{"compound": "NaZnCrF6", "space_group": "No. 163", "method": "r2SCAN+U", "energy above hull [meV/atom]": 3, "density [g/cm³]": 3.73}